Simulation summary

Ta2Te in P4/nmm / DFT (LDA) / mean atomic volume 21 Å^3/atom
SrAg2Se2 in P-3m1 / derived from HSE06, and from the study of doping limits (r²SCAN+rVV10, against HSE06's band edges) / separation of the n-type and p-type Fermi-level pinning energies 1.13 eV
MgSi16O32 in P2/m / DFT-r2SCAN / mean atomic volume 17 Å^3/atom
CaHf4N6 in C2/m / DFT-r2SCAN / total magnetic moment per atom 0.0 Bohr magnetons per atom
Sm2PdO4 in Cmce / DFT-r2SCAN (remark: 4f moments left out) / total magnetic moment per atom 0.0 Bohr magnetons per atom
ordered Sn0.5Ge0.5O2 in Cmmm / DFT-r2SCAN / total magnetic moment per atom 0.0 Bohr magnetons per atom
Nb24Si48C in C222, nonmagnetic calculation / DFT-r2SCAN / crystal density 5.67 g cm⁻³ / cohesive energy of the solid 5.78 eV/atom / N(E_F) 0.35 per eV per atom
Ba2SiSe4(10-1) slab in P21/m / DFT-r2SCAN / specific surface energy 0.2 J/m^2
RbHf2(AsO4)3 in R-3c / DFT-r2SCAN / E_form -2.3 eV/atom
olivine-type NaSmGeO4, neutral oxygen monovacancy (V_O) / DFT-HSE06 (remark: 4f moments left out) / change in net magnetic moment per vacancy 0.00 Bohr magnetons
Ba2MgCu2 in R-3m / DFT-r2SCAN / maximum magnetic moment on an individual atom 0.06 Bohr magnetons / magnitude of the spin polarization at the Fermi level 16 %
Cu4ZrTe4 in I-42m / r²SCANh / theoretical band gap 2.0 eV
Ag3BiSe3 in P-31m, (11-22) surface / r²SCAN+rVV10 / specific surface energy 0.4 J/m^2
BaTeO3 in P21/m / HSE06+D3 / total magnetic moment per atom 0.0 Bohr magnetons per atom
CuHg2InSe4 in Pmn21, neutral Cu vacancy / DFT-r2SCAN / change in net magnetic moment per vacancy 0.00 Bohr magnetons
KGdPdO3 in C2/m / DFT-r2SCAN / maximum magnetic moment on an individual atom 6.85 Bohr magnetons / net magnetization 0.00 T / FM stabilisation energy against the most favourable competing order -2 meV per magnetic atom